First-principles data

According to hybrid DFT (HSE06), ordered Sr0.5Ca0.5N6 (F222, orthorhombic) has a mean separation ⟨d⟩ between calcium and its 8 closest neighbors of 2.599 angstrom. According to DFT (r2SCAN), ordered Ba0.5Ca0.5Si2 (C2221, orthorhombic) has a mean separation ⟨d⟩ between calcium and its 8 closest neighbors of 3.255 angstrom. According to DFT (r2SCAN), ZnAg2Ca2Sr (C2/m, monoclinic) has a mean separation ⟨d⟩ between calcium and its 8 closest neighbors of 3.237 angstrom and a mean separation ⟨d⟩ between strontium and its 8 closest neighbors of 3.276 angstrom. At the DFT (r2SCAN) level, Sn2Pb2CaSr3O12 (P1, triclinic) shows a mean separation ⟨d⟩ between calcium and its 8 closest neighbors of 2.593 angstrom.